triiron aluminide in Pm-3n, (210) face | r2SCAN | specific surface energy 2.15 J/m2
ZrMoN<sub>2</sub> in Pnma, (110) face | r2SCAN | specific surface energy 2.15 J/m2